DFT results

We ran MACE-MPA-0+D3(BJ) (machine-learned potential) on a neutral As vacancy (site 1 of 3) in GaAl5PAs5 (R3) (24-atom cell, from the pure elements) and found that its E$_f$ is 3.60 eV. We ran GGA-PBEsol on Zr$_2$TiPt$_2$NiGe$_3$ (Imm2, #44) and found that its computed energy gap is 0.68 eV. We ran optB88-vdW on La$_3$Au$_2$Si$_4$ (C2/m, #12) and found that its density of states N(E) averaged over approximately E$_F$ ± 0.2 eV is 0.509 states/eV per atom. We ran DFT-LDA on a (11$\bar{2}$0)-oriented TiAgIn surface (P6$_3$/mmc, #194) (film thickness 9.3 Å) (remark: doubtful: it includes the strain energy of another functional's geometry) and found that its γ$_{surf}$ is 1.47 J/m^2. We ran r2SCAN meta-GGA on Cu$_5$Pd$_3$Sn$_3$ (Cm, #8) and found that its formation energy from the elements is -0.18 eV atom⁻¹. We ran DD-r2SCANH on a neutral In monovacancy (V$_{\mathrm{In}}$) (site 2 of 2) in CsYIn$_2$Br$_6$ (R3, #146) (30-atom supercell) and found that its computed HOMO-LUMO energy gap ΔE$_{HL}$ is 2.243 eV, its total magnetization of the cell is 1 Bohr magnetons and its largest on-site spin moment is 0.407 Bohr magnetons. We ran PET-OMAD-S (machine-learned potential) on Cd3SSeTe (P6_3mc, No. 186) (remark: without LO-TO splitting) and found that its highest Γ-point phonon frequency is 275 1/cm. We ran r2SCAN meta-GGA on a (0001)-oriented Ru$_3$Ir surface (P6$_3$/mmc, #194) (film thickness 8.6 Å) and found that its γ$_{surf}$ is 2.81 J/m^2.